Calculated properties

[HSE06 on r²SCAN geometries] low-density a-InGaZnO4 (ρ = 5.24 g/cm³), O atom (bonded to 2 In and 2 Zn; to 1 In and 2 Zn without the defect; 3.11 Å from the defect) at an O vacancy (charge 0; the missing O was bonded to 3 In and 1 Zn; nearest metals In at 1.5 Å, In at 2.0 Å, Zn at 2.8 Å, In at 2.8 Å and In at 3.3 Å) (remark: such values missed their lab check; a learned potential made the glass): nuclear quadrupole coupling constant C_Q of ¹⁷O = 1.22 MHz